HSE06 run on ordered Hf₀.₅Zr₀.₅O₂ in Cmmm, substitutional silicon on the zirconium site (remark: this charge state isn't settled) finished: shortest Si–O bond length, q = -2 = 1.81 Å, silicon displacement from the lattice site in the -2 charge state = 0.44 Å